A (100) slab of BaSn₂Ge₂ (space group I4/mmm, tetragonal) (7.4 Å thick film) was studied in PBEsol, where its calculated band-gap energy equals 0.0 eV.

Within LDA, a (100) slab of Sn₂Si₃C₂Ge₃ (space group I4̄m2, tetragonal) (7.5 Å thick film) is found to have a calculated band-gap energy of 0.0 eV.

Within HSE06, Cr₂TaNbF₁₂ (space group I4/mmm, tetragonal) is found to have a calculated band-gap energy of 0.0 eV.

AgBC₄N₄ (silver tetracyanoborate) (space group P4̄3m, cubic) was studied in evGW0@PBEsol, where its calculated band-gap energy equals 8.2 eV.

Within SOGGA, a (100) slab of Rh₃Pt₇ (space group C2/m, monoclinic) (13.7 Å thick film) is found to have a calculated band-gap energy of 0.0 eV.

Within HSE06, LaB₂ (space group P6/mmm, hexagonal) is found to have a calculated band-gap energy of 0.0 eV.

Within HSE12+SOC, a (010) slab of CaWO₄ (calcium tungstate) (space group P2/c, monoclinic) (11.5 Å thick film) is found to have a calculated band-gap energy of 5.8 eV.

Within HSE06, BaAgI₃ (space group C2/m, monoclinic) is found to have a calculated band-gap energy of 3.7 eV.

A (110) film of ZrAuZn₂ (thickness ≈ 9 Å, Ag substituted for the outermost Zn) was studied in HSE06, where its calculated band-gap energy equals 0.0 eV.

CoSI (space group C2/m) was studied in rev-vdW-DF2 (remark: doubtful: the gap is so narrow that the bands may be crossed or inverted), where its calculated band-gap energy equals 0.1 eV.

YbCu₂ (space group I4₁/amd, tetragonal) was studied in PBEsol+SOC (remark: 4f levels left out), where its calculated band-gap energy equals 0.0 eV.

Within HSE06, a (101̄0) slab of La₃Pt₂In₃ (space group P6̄2m, hexagonal) (13.5 Å thick film) is found to have a calculated band-gap energy of 0.0 eV.

Within HSE06, the (11-20) surface of Ti3TaC2N2 (space group R-3m) (4.6 Å film) is found to have a calculated band-gap energy of 0.0 eV.

Within HISS+SOC, Ti₂TaMo₂ (space group R3̄m, rhombohedral) is found to have a calculated band-gap energy of 0.0 eV.

Within HSE03+SOC, CaTaN2 (space group R-3m) is found to have a calculated band-gap energy of 0.0 eV.

The (100) surface of Cs2NiCl5 (space group I4mm) (18.0 Å film) was studied in r2SCAN, where its calculated band-gap energy equals 0.8 eV.

Within HSE06, RbCrSe₂ (space group R3m, rhombohedral) is found to have a calculated band-gap energy of 1.6 eV.

Within HSE06, Co₂Ge₃ (space group C2/c, monoclinic) is found to have a calculated band-gap energy of 0.0 eV.

Within HSE06, Be₂Zn₂STe₃ (space group Pmm2, orthorhombic) is found to have a calculated band-gap energy of 2.3 eV.

Within PBEsol, a (010) slab of SrZrSe₃ (strontium zirconium selenide) (space group Pnma, orthorhombic) (7.9 Å thick film) is found to have a calculated band-gap energy of 1.1 eV.

Pd₂AuZn (space group P4/mmm, tetragonal) was studied in r2SCAN, where its calculated band-gap energy equals 0.0 eV.

Within HSE12s+SOC, a (001) slab of TaNb₂Mo₃ (space group Pmma, orthorhombic) (9.6 Å thick film) is found to have a calculated band-gap energy of 0.0 eV.

Within HSE06, a (101̄0) slab of AuBi (space group P6₃/mmc, hexagonal) (11.9 Å thick film) is found to have a calculated band-gap energy of 0.0 eV.

Within r²SCAN+SOC, the (111) surface of Pd6Ag2B (space group Fm-3m) (4.6 Å film) is found to have a calculated band-gap energy of 0.0 eV.

A (001) film of InSe (indium monoselenide) (thickness ≈ 9 Å, Al substituted for the outermost In) was studied in HSE06, where its calculated band-gap energy equals 0.0 eV.

Within HSE06, Sc₂NbZn (space group P4/mmm, tetragonal) is found to have a calculated band-gap energy of 0.0 eV.

Within HISS, a (100) slab of B₂NP (space group Pmn2₁, orthorhombic) (4.3 Å thick film) is found to have a calculated band-gap energy of 2.2 eV.

MgCd₂ZnTe₂S₂ (space group Cmm2, orthorhombic) was studied in HSE06, where its calculated band-gap energy equals 1.7 eV.

A (10-10) film of Ba₂LaAg₆ (~7 Å thick ({11-20} of the parent hexagonal lattice)) was studied in HSE06, where its calculated band-gap energy equals 0.0 eV.

Within r²SCAN+rVV10, Ta2MoMnRu2 (space group I4mm) is found to have a calculated band-gap energy of 0.0 eV.

Within r2SCAN, a (11-20) film of PbTe (lead telluride) (thickness ≈ 11 Å, Hg substituted for the outermost Pb) is found to have a calculated band-gap energy of 0.6 eV.

Within HSE06, a (100) slab of Y₅SiSe₄ (space group I4/m, tetragonal) (18.1 Å thick film) is found to have a calculated band-gap energy of 0.0 eV.